An O atom (bonded to 2 In and 1 Ga; 2.81 Å from the defect) at an O vacancy (charge +2; the missing O was bonded to 2 Ga and 1 Zn; nearest metals Zn at 2.3 Å, Ga at 2.5 Å, Ga at 2.7 Å, In at 3.3 Å and Ga at 3.8 Å) in amorphous InGaZnO4 of low density (5.24 g/cm³) was studied in r2SCAN (remark: such values missed their lab check; a learned potential made the glass; includes a lasting rearrangement of the glass; the sign means little, as η is near 1), where its ¹⁷O NMR quadrupolar coupling parameter C_Q equals 3.02 MHz and its EFG tensor asymmetry equals 0.93.